formula, case, functional, remark, net Rh deposition per ALD cycle at 100 °C [atoms/nm²], net Rh deposition per ALD cycle at 200 °C [atoms/nm²], net Rh deposition per ALD cycle at 300 °C [atoms/nm²]
"thermal atomic layer deposition of Rh on Rh(111) using [RhCl(PF₃)₂]2, HI and H₂, pulsed in that order", "doses: 10 Pa for 2 s then 100 Pa for 10 s then 100 Pa for 10 s, with 5 s purges", a mean-field microkinetic model on RPBE//rev-vdW-DF2 (worse than guessing on published processes), this model missed its lab check; self-limited growth, 2.9, 6.5, 6.8